DFT results

Ag1 Cl2 Cu1 in #156 | PBEsol+SOC | theoretical min. direct gap 0.170 eV
Y3GaSb4 in P3m1, at 8 GPa | PBE0@PBE (remark: doubtful: the step to a band edge, which was taken from another method's bands, may not hold here) | theoretical min. direct gap 1.176 eV
hexagonal WO3 in P6/mmm | WC | theoretical min. direct gap 1.250 eV; vs experimental value: WO3 (P21/c): smallest direct gap = 3.5 eV (direct optical gap, photoelectrochemical)
I1 Tl1, two-dimensional (2D) nanosheet, +1.5% biaxial strain in its plane | PBE0@PBE | theoretical min. direct gap 4.269 eV
ordered GaSe₀.₅S₀.₅, two-dimensional (2D) nanosheet | MS2 | theoretical min. direct gap 2.651 eV
ordered Hf₀.₅Zr₀.₂₅Ti₀.₂₅S₂ in #10, +4.5% uniaxial strain along [010] | GW (G0W0 from PBE) | theoretical min. direct gap 1.371 eV
ilmenite-type LiNbO₃ in #148 | PBE | theoretical min. direct gap 3.962 eV; vs experimental value: LiNbO3 (R3c): smallest direct gap = 4.3 eV (single crystal, 298 K, direct transition)
BaPb2Ti3O9 in Cmmm | PBEsol | theoretical min. direct gap 1.792 eV